C₁₂H₁₈BBrN₃P (P1̄); HSE; calculated lowest direct bandgap: 4.34 eV; calculated fundamental gap including spin–orbit effects: 4.32 eV